gas-phase dissociation GaH(OtBu)⁺ → GaH + OtBu⁺ (rearranged) | ωB97M-V//ωB97X-D3(BJ) (remark: not checked against measurements) | ΔE_diss(0 K) 1.47 eV
gas-phase dissociation Co(CO)(NO)(CNMe)⁺ → Co(CO)(NO)⁺ + CNMe, CNMe: methyl isocyanide | ωB97M-V//ωB97X-D3(BJ) (remark: not checked against measurements; spin-contaminated) | ΔE_diss(0 K) 2.27 eV
bond cleavage in isolated Rh(CO)(NO)⁻ giving Rh(CO)⁻ + NO | ωB97M-V//ωB97X-D3(BJ) (remark: not checked against measurements; the double hybrid and the other functionals disagree; spin-contaminated) | ΔE_diss(0 K) 2.06 eV
F⁻ + PtF3 dissociation channel of isolated PtF4⁻ | ωB97M-V//ωB97X-D3(BJ) (remark: not checked against measurements) | ΔE_diss(0 K) 4.87 eV
gas-phase dissociation W(CO)5(NCMe)⁺ → W(CO)5⁺ + MeCN, NCMe: acetonitrile | ωB97M-V//ωB97X-D3(BJ) (remark: not checked against measurements; far from the other functionals) | ΔE_diss(0 K) 2.42 eV
reaction AsH(SiH3)⁺(g, rearranged) → As(SiH3)(g) + H⁺(g) | ωB97M-V//ωB97X-D3(BJ) (remark: not checked against measurements) | ΔE_diss(0 K) 8.33 eV
gas-phase dissociation Ru(EtCp)Me(CO)⁺ → RuMe(CO)⁺ + EtCp | ωB97M-V//ωB97X-D3(BJ) (remark: not checked against measurements) | ΔE_diss(0 K) 4.17 eV
gas-phase dissociation Zr(CH2tBu)Cl3⁻ → Zr(CH2tBu)Cl2⁻ + Cl | ωB97M-V//ωB97X-D3(BJ) (remark: not checked against measurements; a ground state's spin is unsure) | ΔE_diss(0 K) 5.28 eV
gas-phase unimolecular decomposition of the ReO(OH) cation to the ReO cation and neutral OH | ωB97M-V//ωB97X-D3(BJ) (remark: not checked against measurements; a ground state's spin is unsure) | ΔE_diss(0 K) 5.10 eV
gas-phase dissociation Mg(tBu)Cl⁺ → MgCl + tBu⁺ | ωB97M-V//ωB97X-D3(BJ) (remark: not checked against measurements) | ΔE_diss(0 K) 1.03 eV
Ru(OAc)2⁻(g) → Ru(OAc)(g) + OAc⁻(g) | ωB97M-V//ωB97X-D3(BJ) (remark: not checked against measurements) | ΔE_diss(0 K) 2.48 eV
the gas-phase dissociation Mo(CO)3(CNMe)⁻ → Mo(CO)2(CNMe)⁻ + CO, CNMe: methyl isocyanide | ωB97M-V//ωB97X-D3(BJ) (remark: not checked against measurements) | ΔE_diss(0 K) 2.00 eV
gas-phase unimolecular decomposition of the W(CO)3(PH3) cation to the W(CO)3 cation and neutral PH3 | ωB97M-V//ωB97X-D3(BJ) (remark: not checked against measurements; far from the other functionals) | ΔE_diss(0 K) 2.05 eV
the gas-phase dissociation SiF3(OH)⁻ → SiF3 + OH⁻ | ωB97M-V//ωB97X-D3(BJ) (remark: not checked against measurements; the ion is at best metastable) | ΔE_diss(0 K) 3.60 eV
reaction SiF(NCO)⁺(g) → Si(NCO)⁺(g) + F(g) | ωB97M-V//ωB97X-D3(BJ) (remark: not checked against measurements) | ΔE_diss(0 K) 3.29 eV
the gas-phase dissociation InH3⁻ → InH2⁻ + H | ωB97M-V//ωB97X-D3(BJ) (remark: not checked against measurements) | ΔE_diss(0 K) 2.21 eV
gas-phase dissociation Mo(CO)(PMe3)⁺ → Mo(PMe3) + CO⁺ | ωB97M-V//ωB97X-D3(BJ) (remark: not checked against measurements; a ground state's spin is unsure) | ΔE_diss(0 K) 10.33 eV
reaction CH3CF2CH3⁺(g) → CH3CFCH3⁺(g) + F(g), parent molecule: 2,2-difluoropropane | ωB97M-V//ωB97X-D3(BJ) (remark: not checked against measurements) | ΔE_diss(0 K) 1.13 eV
the gas-phase dissociation MoCpBr⁺ → MoBr⁺ + Cp | ωB97M-V//ωB97X-D3(BJ) (remark: not checked against measurements; unsure, as CCSD(T) disagrees) | ΔE_diss(0 K) 5.13 eV
the gas-phase dissociation VBr3⁻ → VBr2⁻ + Br | ωB97M-V//ωB97X-D3(BJ) (remark: not checked against measurements) | ΔE_diss(0 K) 4.20 eV
gas-phase dissociation PdCp(allyl)⁺ → PdCp⁺ + allyl | ωB97M-V//ωB97X-D3(BJ) (remark: not checked against measurements) | ΔE_diss(0 K) 2.87 eV
gas-phase dissociation Zr(MeCp)2Me(OMe)⁻ → Zr(MeCp)Me(OMe)⁻ + MeCp | ωB97M-V//ωB97X-D3(BJ) (remark: not checked against measurements; the ion is at best metastable) | ΔE_diss(0 K) 3.75 eV
the gas-phase dissociation AlH2Cl⁻ → AlH2 + Cl⁻ | ωB97M-V//ωB97X-D3(BJ) (remark: not checked against measurements) | ΔE_diss(0 K) 2.12 eV
gas-phase dissociation AlMe2(SH)⁻ → AlMe2⁻ + SH | ωB97M-V//ωB97X-D3(BJ) (remark: not checked against measurements) | ΔE_diss(0 K) 3.42 eV
gas-phase dissociation HfF(NMe2)2⁺ → Hf(NMe2)2 + F⁺ | ωB97M-V//ωB97X-D3(BJ) (remark: not checked against measurements) | ΔE_diss(0 K) 18.12 eV
reaction TeH(NCO)⁺(g) → Te(NCO)⁺(g) + H(g) | ωB97M-V//ωB97X-D3(BJ) (remark: not checked against measurements) | ΔE_diss(0 K) 2.55 eV
gas-phase dissociation Hf(CH2Ph)Cl3⁺ (rearranged) → HfCl3⁺ + CH2Ph | ωB97M-V//ωB97X-D3(BJ) (remark: not checked against measurements) | ΔE_diss(0 K) 3.23 eV
gas-phase dissociation SeMe(NHMe)⁻ (in loosely held pieces) → Se(NHMe)⁻ + CH3 | ωB97M-V//ωB97X-D3(BJ) (remark: not checked against measurements; the ion is at best metastable) | ΔE_diss(0 K) 0.87 eV
the gas-phase dissociation PhSH⁺ → C6H5S⁺ (SMILES [S]c1ccccc1) + H, parent molecule: benzenethiol | ωB97M-V//ωB97X-D3(BJ) (remark: not checked against measurements; a ground state's spin is unsure) | ΔE_diss(0 K) 3.60 eV
gas-phase dissociation Zr(NCO)(OMe)3⁻ → Zr(NCO)(OMe)2 + OCH3⁻ | ωB97M-V//ωB97X-D3(BJ) (remark: not checked against measurements) | ΔE_diss(0 K) 3.46 eV
the gas-phase dissociation TeOF3⁺ → TeOF2 + F⁺ | ωB97M-V//ωB97X-D3(BJ) (remark: not checked against measurements; a ground state's spin is unsure) | ΔE_diss(0 K) 8.38 eV
the gas-phase dissociation GeCl3(OiPr)⁺ → GeCl2(OiPr) + Cl⁺ | ωB97M-V//ωB97X-D3(BJ) (remark: not checked against measurements; the ion is at best metastable) | ΔE_diss(0 K) 7.01 eV